Relaxed structures from a DFT study of interstitial O near the interface of SiO2 on 4H-SiC(1-100)

They can include metastable forms and reference structures, such as a clean host or a free molecule. Learned potentials proposed many of the starting structures, and made any amorphous part.

A periodic cell (C160H8O139Si224, charge +1, net moment 1 μB), relaxed in HSE06:
531
Lattice="12.3112 10.0772 0 -12.3112 10.0772 0 -0.1149 0.7693 25.09" pbc="T T T"
Si -4.683 5.151 0.199
Si 4.515 5.271 0.179
C 7.774 7.01 0.182
C -4.542 7.053 0.211
C -7.698 7.186 0.153
C 1.5 7.172 0.25
C 4.611 7.18 0.17
H -9.27 10.035 0.188
H 3.043 10.021 0.178
Si 4.537 15.347 0.171
C 1.508 17.259 0.245
Si 1.479 5.283 0.333
Si 1.499 15.37 0.286
Si -1.558 5.128 0.371
C -1.562 7.018 0.375
C -1.572 17.385 0.379
C -3.123 14.414 0.493
C -6.217 14.639 1.027
C -0.079 14.622 1.023
Si 3.032 2.782 1.131
C -3.157 4.53 1.145
Si -9.235 7.764 1.139
Si -6.138 7.76 1.059
Si 3.061 7.757 1.141
Si 6.169 7.76 1.056
Si -3.135 12.661 1.113
Si -0.014 12.696 1.138
Si -6.21 12.752 1.13
Si 6.095 12.762 1.145
Si 3.029 12.859 1.118
C 6.074 14.647 1.058
Si -0.014 2.647 1.18
Si -3.126 2.688 1.245
C -0.006 4.53 1.197
C 3.039 4.673 1.197
Si -3.091 7.724 1.217
Si -0.025 7.745 1.192
C -9.263 9.631 1.209
C -6.141 9.646 1.167
C -3.117 9.616 1.188
C -0.072 9.626 1.2
C 3.047 9.627 1.203
C 6.172 9.645 1.173
C 9.172 9.648 1.238
C 3.031 14.752 1.176
Si 0.024 17.876 1.19
C -0.062 19.738 1.233
Si 9.162 7.746 1.264
O -2.925 15.351 1.538
C 1.538 2.093 2.044
Si -7.711 10.277 2.03
Si 1.501 10.265 2.044
Si 4.593 10.276 2.031
C -7.75 12.175 2.002
C -1.581 12.167 2.048
C 1.523 12.168 2.019
C 4.547 12.176 2.004
C -1.566 2.08 2.09
Si -10.795 10.285 2.069
Si -4.641 10.253 2.09
Si -1.587 10.25 2.094
Si 7.651 10.279 2.123
Si 10.722 10.268 2.13
C -4.662 12.166 2.05
C 7.627 12.168 2.081
Si -6.202 5.216 2.878
Si -3.128 5.204 2.93
Si 6.14 5.23 2.861
C -6.159 7.115 2.856
C 3.062 7.141 2.926
C 6.169 7.128 2.859
Si -0.081 15.301 2.881
Si 3.039 15.332 2.939
C -0.033 17.199 2.936
C 3.058 17.219 2.92
Si -0.022 5.2 2.964
Si 3.057 5.254 2.957
C -3.097 7.097 2.963
C -0.019 7.099 2.951
C -3.102 17.296 3.07
Si -3.089 15.439 3.151
Si -1.564 2.708 3.849
Si 1.524 2.717 3.826
C -4.67 4.597 3.808
C -1.578 4.592 3.827
C 4.61 4.607 3.795
Si -4.643 7.733 3.815
Si -1.558 7.73 3.843
Si 1.518 7.749 3.83
Si -7.701 7.755 3.787
Si 4.609 7.758 3.789
C -10.802 9.642 3.837
C -7.708 9.644 3.808
C -4.636 9.625 3.845
C 1.501 9.639 3.821
C 4.595 9.647 3.812
Si -7.726 12.793 3.794
Si -4.636 12.791 3.818
Si -1.579 12.79 3.827
Si 1.503 12.793 3.804
Si 4.564 12.793 3.797
Si 7.647 12.79 3.84
C -4.647 14.685 3.808
C 1.477 14.685 3.788
C 4.577 14.683 3.799
Si 1.519 17.831 3.829
C 1.523 4.603 3.85
Si 7.646 7.79 3.867
C -1.573 9.623 3.85
C 7.652 9.661 3.881
C 10.753 9.659 3.888
C -1.562 14.682 3.863
Si -1.542 17.868 3.884
Si -0.014 0.207 4.743
C -0.017 2.097 4.719
Si -9.252 10.267 4.706
Si -6.178 10.27 4.706
Si -3.103 10.261 4.733
Si -0.031 10.266 4.719
Si 3.044 10.268 4.7
Si 6.11 10.286 4.728
C -9.253 12.165 4.698
C -6.181 12.167 4.677
C -3.105 12.161 4.711
C -0.036 12.166 4.694
C 3.033 12.166 4.689
C 6.101 12.173 4.695
C 9.2 12.17 4.725
Si 9.203 10.28 4.755
Si -4.653 5.232 5.59
Si -1.572 5.23 5.603
Si 1.511 5.233 5.623
Si 4.596 5.233 5.58
C -7.711 7.128 5.569
C -4.642 7.123 5.59
C -1.561 7.121 5.612
C 1.515 7.127 5.611
C 4.603 7.13 5.574
C 7.661 7.129 5.618
Si -4.657 15.314 5.612
Si -1.546 15.314 5.636
Si 1.495 15.309 5.593
Si 4.586 15.309 5.578
C -1.551 17.205 5.634
C 1.511 17.203 5.604
Si -3.103 2.715 6.498
Si -0.03 2.718 6.491
C -3.107 4.603 6.483
C -0.039 4.605 6.501
C 3.06 4.603 6.492
Si -9.25 7.746 6.48
Si -3.102 7.748 6.49
Si -0.029 7.748 6.504
Si 3.061 7.748 6.485
Si -6.176 7.751 6.471
Si 6.127 7.755 6.492
C -9.26 9.636 6.48
C -6.176 9.639 6.475
C -3.096 9.637 6.499
C -0.031 9.637 6.492
C 3.046 9.637 6.477
C 6.126 9.642 6.491
C 9.214 9.641 6.515
Si -9.262 12.789 6.471
Si -6.181 12.785 6.453
Si -3.099 12.79 6.49
Si -0.035 12.787 6.478
Si 3.037 12.788 6.463
Si 6.119 12.792 6.462
C -6.191 14.672 6.468
C -3.101 14.683 6.486
C -0.028 14.676 6.509
C 3.044 14.679 6.473
C 6.117 14.677 6.461
Si -3.101 17.831 6.508
Si -0.02 17.831 6.519
C -0.022 19.718 6.508
C -7.716 12.16 7.32
C -4.643 12.164 7.346
C 1.495 12.16 7.348
C 4.582 12.162 7.32
C -1.559 2.096 7.396
C 1.503 2.087 7.356
Si -10.797 10.27 7.381
Si -7.717 10.265 7.352
Si -4.637 10.269 7.367
Si -1.559 10.271 7.392
Si 1.506 10.266 7.373
Si 4.584 10.268 7.359
Si 7.669 10.272 7.378
Si 10.755 10.275 7.404
C -1.56 12.171 7.388
C 7.661 12.165 7.351
C -6.166 7.123 8.237
Si -6.19 15.307 8.239
Si 6.121 15.309 8.229
Si -3.102 5.235 8.263
Si -0.049 5.232 8.284
Si 3.056 5.228 8.282
C -3.099 7.127 8.263
C -0.037 7.125 8.287
C 3.063 7.123 8.271
C 6.142 7.122 8.253
Si -3.1 15.312 8.269
Si -0.041 15.308 8.289
Si 3.05 15.304 8.27
C -3.099 17.205 8.277
C -0.032 17.201 8.295
C 3.062 17.199 8.263
Si 1.49 2.703 9.125
C -4.657 4.601 9.09
C 1.491 4.593 9.146
Si -7.688 7.736 9.135
Si 4.621 7.737 9.149
Si -4.635 7.754 9.144
C -7.712 9.62 9.115
C -4.628 9.639 9.136
C 4.594 9.621 9.121
C 7.681 9.639 9.146
Si -7.715 12.786 9.075
Si -4.646 12.79 9.117
Si 1.486 12.777 9.12
Si 4.59 12.787 9.073
Si 7.662 12.791 9.119
C -4.654 14.678 9.094
C 1.494 14.667 9.145
Si -1.558 2.719 9.185
C -1.584 4.611 9.209
C 4.609 4.598 9.165
Si 1.513 7.747 9.154
Si -1.58 7.753 9.18
Si 7.675 7.754 9.159
C -10.805 9.634 9.155
C -1.554 9.642 9.168
C 1.5 9.633 9.15
C 10.76 9.643 9.178
Si -1.558 12.795 9.181
C -1.58 14.687 9.208
C 4.605 14.676 9.154
Si -1.578 17.831 9.19
Si 1.518 17.825 9.155
C -9.255 12.128 9.904
C 3.051 12.127 9.902
C -6.199 12.151 9.949
C 6.107 12.152 9.948
Si -9.246 10.231 10.005
Si 3.059 10.231 10.004
Si -6.179 10.269 9.985
Si -3.093 10.28 10.039
Si 6.127 10.269 9.991
Si 9.218 10.28 10.045
C -3.114 12.162 10.011
C 9.196 12.162 10.014
C -0.012 2.101 10.103
Si -0.024 10.272 10.079
C -0.014 12.177 10.098
Si -0.018 20.352 10.085
Si -4.664 5.239 10.836
Si -4.662 15.316 10.842
Si 1.481 5.237 10.915
C -7.645 7.117 10.917
C -4.63 7.138 10.923
C 1.517 7.128 10.93
C 4.668 7.117 10.933
C 7.681 7.138 10.94
Si 1.486 15.315 10.911
C 1.521 17.205 10.928
Si 4.649 5.223 10.978
Si -1.596 5.26 11.016
C -1.601 7.154 10.984
Si -1.593 15.337 11.016
Si 4.647 15.301 10.968
C -1.6 17.231 10.993
Si -9.273 12.779 11.602
Si 3.035 12.78 11.598
C 3.034 4.589 11.735
C -6.17 9.682 11.748
Si -6.242 12.755 11.703
Si 6.066 12.758 11.7
C 3.036 14.667 11.731
C -3.194 4.569 11.777
Si 3.11 7.698 11.771
Si -6.135 7.808 11.816
Si -0.034 7.76 11.807
Si 6.178 7.811 11.838
C -9.231 9.571 11.784
C 3.074 9.571 11.783
C -3.089 9.7 11.827
C 6.139 9.684 11.756
C 9.223 9.701 11.832
Si -3.101 12.765 11.784
Si 9.209 12.767 11.786
C -6.103 14.628 11.848
C -3.191 14.645 11.777
C 6.205 14.631 11.841
Si -0.028 17.84 11.806
Si 3.114 17.776 11.765
Si -0.012 2.753 11.919
C -0.047 4.648 11.922
Si -3.138 7.824 11.86
C -0.021 9.626 11.875
Si -0.012 12.831 11.913
C -0.042 14.726 11.914
Si -3.137 17.902 11.875
C -0.012 19.705 11.881
C 1.617 2.053 12.645
Si -7.715 10.282 12.639
Si 4.59 10.285 12.64
C 1.614 12.131 12.639
C -7.794 12.172 12.579
C -4.706 12.201 12.626
C 4.513 12.173 12.577
C 7.602 12.205 12.622
C -1.575 2.088 12.706
Si -10.733 10.224 12.684
Si 1.568 10.226 12.673
Si -4.662 10.334 12.66
Si 7.649 10.341 12.661
C -1.574 12.167 12.701
Si -1.549 10.295 12.783
Si 10.765 10.293 12.784
O -3.622 4.945 13.13
O -3.617 15.026 13.129
O 3.28 6.924 13.221
O 3.287 17.002 13.215
O -0.091 7.092 13.305
O -0.077 17.174 13.303
Si 2.985 5.335 13.439
O -5.928 7.501 13.44
Si 2.99 15.414 13.435
O 6.395 7.522 13.47
O -3.341 7.567 13.488
Si -5.156 14.526 13.508
Si 7.148 14.527 13.506
O -3.336 17.656 13.507
Si 0.076 5.498 13.613
Si 0.085 15.579 13.6
H -1.643 2.48 13.73
H -1.641 12.558 13.725
O 2.124 2.53 13.925
O 2.119 12.604 13.92
O -4.993 12.915 13.862
O 7.309 12.915 13.86
H -7.672 9.829 14.043
H 4.626 9.834 14.046
Si -8.548 12.857 14.113
Si 3.758 12.858 14.11
O 1.561 5.251 14.181
O -10.555 9.721 14.214
O -4.703 9.721 14.172
O 1.723 9.715 14.2
O 7.615 9.746 14.18
O 1.566 15.329 14.176
O 3.998 4.404 14.313
Si -4.657 8.094 14.313
Si 7.669 8.122 14.34
O 3.996 14.481 14.311
O -1.492 9.839 14.359
O 10.829 9.815 14.352
O -5.69 5.116 14.843
O -0.914 5.056 14.812
O -0.917 15.141 14.785
O -5.675 15.197 14.847
O -8.114 12.159 15.477
O 4.187 12.165 15.477
Si 1.758 9.006 15.645
O 2.791 7.752 15.732
O 2.827 17.818 15.739
Si 1.795 19.075 15.655
O -4.661 7.802 15.902
O 7.691 7.872 15.942
O 0.236 8.531 15.946
Si -1.133 9.406 15.883
O 0.271 18.591 15.937
Si -1.083 19.486 15.871
Si -0.975 14.736 16.347
Si -0.959 4.675 16.384
O 5.067 6.417 16.444
O -1.293 13.152 16.441
Si -6.215 15.243 16.364
Si 6.118 15.224 16.374
O -1.295 3.098 16.523
O -7.215 6.402 16.489
O -2.358 8.65 16.582
O -2.294 18.759 16.627
O 2.284 10.111 16.717
O 11.581 10.706 16.742
Si -8.308 7.518 16.843
Si 3.98 7.532 16.822
O -10.003 10.088 16.753
O -0.825 10.675 16.816
Si -8.104 12.905 16.913
Si 4.194 12.914 16.912
O -6.825 13.865 16.949
O 5.482 13.858 16.956
O 2.958 3.831 17.105
O 0.472 4.926 17.135
O -2.159 5.458 17.107
O -7.667 9.011 17.114
O 4.618 9.027 17.098
O 2.948 13.923 17.107
O 0.44 14.984 17.131
O -2.195 15.504 17.051
O -4.857 5.219 17.228
Si -3.808 8.325 17.212
O -4.905 15.378 17.249
Si 8.569 8.356 17.255
Si -0.601 2.009 17.494
Si -0.625 12.097 17.468
Si -8.701 10.138 17.727
Si 3.576 10.155 17.701
O 0.924 12.481 17.708
O 0.927 2.436 17.784
Si 1.519 13.982 17.833
Si 1.544 3.931 17.854
O -4.537 9.608 17.937
O -8.107 11.635 17.924
O 4.178 11.643 17.921
Si -3.503 5.513 18.003
O 7.918 9.645 18.045
Si -3.513 15.6 17.977
O 3.244 7.107 18.205
O 3.246 17.183 18.224
O -3.655 7.12 18.32
O -3.591 17.204 18.332
O -1.286 12.226 18.93
O -1.285 1.976 18.953
O -3.438 14.422 19.108
O -3.415 4.353 19.154
O -9.106 9.589 19.201
O 3.134 9.606 19.162
O 1.83 4.37 19.381
O 1.776 14.384 19.376
Si 3.271 8.032 19.534
Si -4.312 10.176 19.467
Si -8.954 8.011 19.563
O -2.744 9.777 19.628
Si 8.019 10.194 19.594
O -4.451 11.837 19.718
O 7.918 11.853 19.821
O 9.497 9.666 20.004
O -7.475 7.747 20.138
O 4.723 7.808 20.187
Si -3.8 13.294 20.242
Si 8.58 13.325 20.327
O -0.531 18.252 20.342
O 2.019 7.617 20.429
O -0.654 8.158 20.381
Si -1.018 2.124 20.544
O -5.308 9.301 20.453
O 6.907 9.363 20.486
Si -1.073 12.249 20.532
O 2.142 17.682 20.528
Si -1.673 9.376 20.761
Si 1.203 4.341 20.866
Si 1.196 14.398 20.877
Si -1.545 19.395 20.915
O 0.216 3.065 20.964
Si 6.045 8.087 21.047
O 0.144 13.18 21.04
O -2.376 2.798 21.096
O 0.369 5.726 21.069
O 6.919 6.711 21.071
Si 0.577 7.335 21.076
Si -6.196 8.056 21.065
O -0.827 10.734 21.059
O -2.468 12.876 21.071
O 0.42 15.818 21.088
Si 0.663 17.419 21.094
O 11.55 10.714 21.152
O -5.372 6.67 21.265
O -4.661 14.212 21.319
O 7.797 14.248 21.444
O 2.434 14.189 21.94
O 2.414 4.141 21.957
O -2.661 8.962 21.963
Si -4.684 15.679 22.011
Si -4.506 5.633 22.174
O -3.185 16.333 22.34
O -2.182 18.809 22.296
O -3.064 6.402 22.359
O -6.825 8.355 22.519
O 0.633 7.877 22.585
O 5.522 8.281 22.561
O 0.598 17.976 22.612
Si -2.932 7.862 23.079
O 2.954 8.936 23.122
O -9.376 8.965 23.119
Si -2.921 17.707 23.134
Si 2.718 4.502 23.503
Si 2.766 14.576 23.475
H -1.207 14.916 23.54
O -5.331 15.615 23.5
Si -7.835 8.926 23.613
Si 4.489 8.9 23.623
O -4.989 5.453 23.726
Si 1.423 8.766 23.651
O -11.554 10.295 23.722
O 0.792 10.28 23.695
O 4.99 10.461 23.74
Si 1.42 18.876 23.661
O 4.057 5.424 23.764
O -7.365 10.492 23.755
O 4.118 15.475 23.752
O 1.433 5.403 23.93
O -4.297 8.206 23.931
O 8.128 8.246 23.943
O -1.804 10.835 23.891
O -4.687 10.87 23.852
O 7.654 10.947 23.892
O 1.503 15.531 23.87
O 10.49 10.886 23.963
H -1.619 5.471 24.054
O -1.658 8.08 24.058
O -1.785 17.227 24.383
Si -0.328 1.039 24.606
O 2.854 3.259 24.578
Si -3.247 11.14 24.572
Si -0.327 11.064 24.564
Si -6.139 11.166 24.559
Si 6.175 11.179 24.571
O 2.846 13.342 24.563
Si 9.064 11.256 24.655
O -6.316 12.781 24.742
O -3.235 12.753 24.731
O -0.104 2.654 24.786
O -0.118 12.691 24.754
O 5.96 12.786 24.759
O 9.087 12.877 24.842
Si -1.558 15.514 24.826
Si -4.906 15.957 25.044
